Simulation summary

When Nb2CoIrSi2 (P-4m2) (1 + 1 superlattice) is calculated with MS-B86bl, the cell volume per atom is 15.9 A^3/atom.
When RbCs2Cu3P2 (R-3m, No. 166) is calculated with DFT-HSE06, the cell volume per atom is 29.0 A^3/atom.
We ran PET-OMat-S (machine-learned potential) on La2Ce2Au3Ga (Pmm2, No. 25) (superlattice with a 1 + 1 repeat) and found that its cell volume per atom is 27.1 A^3/atom.
We ran PET-MAD-S 1.6 (machine-learned potential) on γ′-Pt3Al and found that its cell volume per atom is 14.8 A^3/atom.